Ta4NiGa in P4/mcc / DFT (r2SCAN) (remark: metallic, and in good metals electrons carry most of the heat) / bulk over shear modulus 1.61 / longitudinal sound speed 5.17 km/s / transverse sound speed 3.01 km/s / mean sound speed 3.34 km/s / Debye temperature 394 K / minimum lattice thermal conductivity 0.98 W/(m K)
ErO(OH) in P21/m / DFT (r2SCAN) / bulk over shear modulus 1.91 / longitudinal sound speed 5.23 km/s / transverse sound speed 2.91 km/s / mean sound speed 3.24 km/s / Debye temperature 439 K / minimum lattice thermal conductivity 1.3 W/(m K)
TaV4W5 in P4/mmm / DFT (r2SCAN) (remark: metallic, and in good metals electrons carry most of the heat) / bulk over shear modulus 4.25 / longitudinal sound speed 4.83 km/s / transverse sound speed 2.04 km/s / mean sound speed 2.31 km/s / Debye temperature 279 K / minimum lattice thermal conductivity 0.82 W/(m K)
KSrNb2O6F in Immm / DFT (r2SCAN) / bulk over shear modulus 1.85 / longitudinal sound speed 5.56 km/s / transverse sound speed 3.12 km/s / mean sound speed 3.47 km/s / Debye temperature 418 K / minimum lattice thermal conductivity 1.1 W/(m K)
Mn3Ru3ZnP4 in P-6m2 / DFT (r2SCAN) (remark: metallic, and in good metals electrons carry most of the heat) / bulk over shear modulus 2.60 / longitudinal sound speed 5.86 km/s / transverse sound speed 2.96 km/s / mean sound speed 3.31 km/s / Debye temperature 416 K / minimum lattice thermal conductivity 1.2 W/(m K)
La4Co3O10 in Fmm2 / r2SCAN+U (remark: metallic, and in good metals electrons carry most of the heat) / bulk over shear modulus 1.99 / longitudinal sound speed 6.39 km/s / transverse sound speed 3.50 km/s / mean sound speed 3.91 km/s / Debye temperature 505 K / minimum lattice thermal conductivity 1.4 W/(m K)
Ba3Rh2WO9 in P6_3/mmc / DFT (r2SCAN) / bulk over shear modulus 2.30 / longitudinal sound speed 5.44 km/s / transverse sound speed 2.85 km/s / mean sound speed 3.19 km/s / Debye temperature 398 K / minimum lattice thermal conductivity 1.1 W/(m K)
Ca3MgRh in C2/m / DFT (r2SCAN) (remark: metallic, and in good metals electrons carry most of the heat) / bulk over shear modulus 2.12 / longitudinal sound speed 4.18 km/s / transverse sound speed 2.25 km/s / mean sound speed 2.51 km/s / Debye temperature 244 K / minimum lattice thermal conductivity 0.51 W/(m K)
RuGe4P4 in P1 / DFT (r2SCAN) / bulk over shear modulus 1.34 / longitudinal sound speed 6.55 km/s / transverse sound speed 4.01 km/s / mean sound speed 4.42 km/s / Debye temperature 501 K / minimum lattice thermal conductivity 1.2 W/(m K)
C16H12CoN8 in P-1 / r2SCAN+rVV10 / bulk over shear modulus 3.01 / longitudinal sound speed 4.25 km/s / transverse sound speed 2.04 km/s / mean sound speed 2.30 km/s / Debye temperature 312 K / minimum lattice thermal conductivity 0.97 W/(m K)
CsCuAs in C2/m / r2SCAN+rVV10 (remark: metallic, and in good metals electrons carry most of the heat) / bulk over shear modulus 2.03 / longitudinal sound speed 2.89 km/s / transverse sound speed 1.58 km/s / mean sound speed 1.76 km/s / Debye temperature 168 K / minimum lattice thermal conductivity 0.35 W/(m K)
HfMoGe in Pnma / DFT (r2SCAN) (remark: metallic, and in good metals electrons carry most of the heat) / bulk over shear modulus 1.85 / longitudinal sound speed 5.36 km/s / transverse sound speed 3.00 km/s / mean sound speed 3.34 km/s / Debye temperature 386 K / minimum lattice thermal conductivity 0.95 W/(m K)
La4CoAg3 in P4/mmm / DFT (r2SCAN) (remark: metallic, and in good metals electrons carry most of the heat) / bulk over shear modulus 2.83 / longitudinal sound speed 3.28 km/s / transverse sound speed 1.61 km/s / mean sound speed 1.81 km/s / Debye temperature 180 K / minimum lattice thermal conductivity 0.41 W/(m K)
Ca8BiSb5 in I-4 / r2SCAN+rVV10 (remark: metallic, and in good metals electrons carry most of the heat) / bulk over shear modulus 2.06 / longitudinal sound speed 3.94 km/s / transverse sound speed 2.14 km/s / mean sound speed 2.39 km/s / Debye temperature 228 K / minimum lattice thermal conductivity 0.47 W/(m K)
YCo2GaC in Cmcm / DFT (r2SCAN) (remark: metallic, and in good metals electrons carry most of the heat) / bulk over shear modulus 1.94 / longitudinal sound speed 5.81 km/s / transverse sound speed 3.21 km/s / mean sound speed 3.57 km/s / Debye temperature 445 K / minimum lattice thermal conductivity 1.2 W/(m K)
C6H8CdCl2N2 in P21/m / r2SCAN+rVV10 / bulk over shear modulus 2.73 / longitudinal sound speed 3.35 km/s / transverse sound speed 1.66 km/s / mean sound speed 1.87 km/s / Debye temperature 247 K / minimum lattice thermal conductivity 0.73 W/(m K)
Bi2InNbO7 in Imma / DFT (r2SCAN) / bulk over shear modulus 2.25 / longitudinal sound speed 5.61 km/s / transverse sound speed 2.96 km/s / mean sound speed 3.31 km/s / Debye temperature 411 K / minimum lattice thermal conductivity 1.1 W/(m K)
Na9U3Si4O20F2 in P2/m / r2SCAN+U / bulk over shear modulus 1.96 / longitudinal sound speed 5.13 km/s / transverse sound speed 2.83 km/s / mean sound speed 3.15 km/s / Debye temperature 395 K / minimum lattice thermal conductivity 1.1 W/(m K)
ScCu2Zn in P6_3/mmc / DFT (r2SCAN) (remark: metallic, and in good metals electrons carry most of the heat) / bulk over shear modulus 2.68 / longitudinal sound speed 5.01 km/s / transverse sound speed 2.50 km/s / mean sound speed 2.80 km/s / Debye temperature 338 K / minimum lattice thermal conductivity 0.91 W/(m K)
Y3RuRh2 in Cmmm / DFT (r2SCAN) (remark: metallic, and in good metals electrons carry most of the heat) / bulk over shear modulus 2.51 / longitudinal sound speed 4.75 km/s / transverse sound speed 2.42 km/s / mean sound speed 2.72 km/s / Debye temperature 299 K / minimum lattice thermal conductivity 0.73 W/(m K)
nickel selenide in R-3m / r2SCAN+rVV10 (remark: metallic, and in good metals electrons carry most of the heat) / bulk over shear modulus 2.11 / longitudinal sound speed 3.42 km/s / transverse sound speed 1.84 km/s / mean sound speed 2.05 km/s / Debye temperature 235 K / minimum lattice thermal conductivity 0.58 W/(m K)
Ca3Al in Pnma / DFT (r2SCAN) (remark: metallic, and in good metals electrons carry most of the heat) / bulk over shear modulus 1.71 / longitudinal sound speed 5.02 km/s / transverse sound speed 2.87 km/s / mean sound speed 3.19 km/s / Debye temperature 291 K / minimum lattice thermal conductivity 0.56 W/(m K)
La2Ru2In3 in P-1 / DFT (r2SCAN) (remark: metallic, and in good metals electrons carry most of the heat) / bulk over shear modulus 2.31 / longitudinal sound speed 3.87 km/s / transverse sound speed 2.03 km/s / mean sound speed 2.27 km/s / Debye temperature 236 K / minimum lattice thermal conductivity 0.54 W/(m K)
La2Be2GeO7 in P-42_1m / DFT (r2SCAN) / bulk over shear modulus 2.01 / longitudinal sound speed 6.80 km/s / transverse sound speed 3.72 km/s / mean sound speed 4.15 km/s / Debye temperature 537 K / minimum lattice thermal conductivity 1.5 W/(m K)
MgZn11Ga in C2/m / DFT (r2SCAN) (remark: metallic, and in good metals electrons carry most of the heat) / bulk over shear modulus 3.06 / longitudinal sound speed 4.12 km/s / transverse sound speed 1.97 km/s / mean sound speed 2.21 km/s / Debye temperature 266 K / minimum lattice thermal conductivity 0.73 W/(m K)
Zr2CoNi in P-1 / DFT (r2SCAN) (remark: metallic, and in good metals electrons carry most of the heat) / bulk over shear modulus 4.93 / longitudinal sound speed 4.93 km/s / transverse sound speed 1.97 km/s / mean sound speed 2.23 km/s / Debye temperature 262 K / minimum lattice thermal conductivity 0.77 W/(m K)
wurtzite-kesterite Ag2ZnSiS4 / DFT (r2SCAN) / bulk over shear modulus 3.28 / longitudinal sound speed 4.65 km/s / transverse sound speed 2.17 km/s / mean sound speed 2.44 km/s / Debye temperature 264 K / minimum lattice thermal conductivity 0.66 W/(m K)
Ag6ScF12 in R-3 / DFT (r2SCAN) / bulk over shear modulus 4.43 / longitudinal sound speed 3.94 km/s / transverse sound speed 1.64 km/s / mean sound speed 1.86 km/s / Debye temperature 225 K / minimum lattice thermal conductivity 0.67 W/(m K)
HfMnCo2Ir2Ga2 in P-4m2 / DFT (r2SCAN) (remark: metallic, and in good metals electrons carry most of the heat) / bulk over shear modulus 2.42 / longitudinal sound speed 4.85 km/s / transverse sound speed 2.50 km/s / mean sound speed 2.80 km/s / Debye temperature 348 K / minimum lattice thermal conductivity 0.95 W/(m K)
Pt2ZnIn2 in P-3m1 / DFT (r2SCAN) (remark: metallic, and in good metals electrons carry most of the heat) / bulk over shear modulus 2.90 / longitudinal sound speed 3.99 km/s / transverse sound speed 1.94 km/s / mean sound speed 2.18 km/s / Debye temperature 245 K / minimum lattice thermal conductivity 0.62 W/(m K)
ABBF in R3 / r2SCAN+rVV10 / bulk over shear modulus 1.43 / longitudinal sound speed 7.42 km/s / transverse sound speed 4.46 km/s / mean sound speed 4.93 km/s / Debye temperature 727 K / minimum lattice thermal conductivity 2.2 W/(m K)
CaAl2GeO6 in R-3 / DFT (r2SCAN) / bulk over shear modulus 1.75 / longitudinal sound speed 7.89 km/s / transverse sound speed 4.50 km/s / mean sound speed 5.00 km/s / Debye temperature 661 K / minimum lattice thermal conductivity 1.9 W/(m K)